Simulation summary

Crystal, Symmetry, Case, Method, Result
chromium uranium oxide (Cr2UO6), "P-31m, No. 162", -, r²SCAN+U, net magnetic moment 0.00 μB/atom
HoBiO3, R3c, (01-12) surface, DFT (r2SCAN), surface energy 0.78 J/m2